Rh(CH2CHCH2)3 adsorbed on Rh(111) by rev-vdW-DF2 -> shortest bond from adsorbate Rh to surface Rh 2.91 Å, shortest bond from adsorbate H to surface Rh 1.96 Å, Rh-H bond length within the adsorbate 1.82 Å